Calculated properties

VCsCl3 (P63/mmc), (0001) biaxial strain, ε = +1%
functional: DFT-HSE06
remark: doubtful: the run may have ended in a false, metastable or unconverged electronic or spin state
largest local magnetic moment (spin contribution): 2.094 μ_B
experimental value: unstrained VCsCl3 (CsNiCl3 type, P63/mmc): ordered moment 1.97 μB (for V)

MoBO4 (I-4)
functional: DFT-r2SCAN
largest local magnetic moment (spin contribution): 0.817 μ_B
median optical excitation energy: 6.644 eV

ZnCoBa2O2S2 (P3m1), (0001) biaxial strain, ε = +3.6%
functional: LAK
largest local magnetic moment (spin contribution): 2.558 μ_B

MoPbF6 (P312), uniaxial [0001] strain of -3%
functional: DFT-r2SCAN
largest local magnetic moment (spin contribution): 1.712 μ_B
strain energy: 0.936 meV per atom
uniaxial stress (tension positive): -0.712 GPa

RhNiAgCl6 (P-31m), at the lattice parameters of KNiRhCl6
functional: OFR2
largest local magnetic moment (spin contribution): 1.486 μ_B

beta-CrRbCl3
functional: ωB97X
largest local magnetic moment (spin contribution): 3.688 μ_B

OsMoKO6 (P312), at the lattice parameters of KCrOsO6
functional: DFT-HSE06
largest local magnetic moment (spin contribution): 2.156 μ_B
median optical excitation energy: 6.280 eV

UYO4 (P4/mmm), (001) biaxial strain, ε = +0.8%
functional: DFT-PBEsol
largest local magnetic moment (spin contribution): 1.074 μ_B
strain energy: 2.224 meV per atom
mean in-plane stress σ_∥ (positive = tensile): 3.814 GPa